{"compound": "NiTiF6", "space_group": "R-3", "method": "r2SCAN meta-GGA", "shear modulus [GPa]": 34.2, "Young's modulus [GPa]": 69}